Q: What does DFT (r2SCAN) give for strontium pyrotantalate(010) surface (space group Cmcm)?
A: The surface energy σ is 0.6 J/m².

Q: What does DFT (r2SCAN) give for the (112) surface of HfWSi (space group Pnma)?
A: The surface energy σ is 2.6 J/m².

Task: estimate the DFT (r2SCAN) result for Cd4O3Se(102) surface (space group I-42m).
Answer: surface energy σ 0.6 J/m²

Q: What does DFT (r2SCAN) give for Ac2GeO5(101) surface (space group Pnma)?
A: The surface energy σ is 0.9 J/m².

Task: estimate the DFT (r2SCAN) result for intermetallic Pd7Cu(331) surface (space group Fm-3m).
Answer: surface energy σ 1.8 J/m²

Task: estimate the r²SCAN+rVV10 result for Pr3Si2S8I(20-1) surface (space group C2/c).
Answer: surface energy σ 0.5 J/m²

Task: estimate the DFT (r2SCAN) result for double perovskite Sr2MgUO6(011) surface.
Answer: surface energy σ 1.1 J/m²

Task: estimate the DFT (r2SCAN) result for the (111) surface of Ba2ZnTeO6 (space group Fm-3m).
Answer: surface energy σ 1.0 J/m²

Task: estimate the r²SCAN+rVV10 result for ordered GeSe0.5S0.5(001) surface (space group P2_1/m).
Answer: surface energy σ 0.2 J/m²

Task: estimate the r²SCAN+rVV10 result for ordered In0.875Al0.125P(110) surface (space group F-43m).
Answer: surface energy σ 0.9 J/m²

Task: estimate the DFT (r2SCAN) result for the (10-13) face of dysprosium nickel arsenide (Dy2NiAs2) (space group P6_3/mmc) (no spin).
Answer: surface energy σ 1.3 J/m²

Q: What does DFT (r2SCAN) give for intermetallic FeBe5(111) surface (space group F-43m)?
A: The surface energy σ is 2.0 J/m².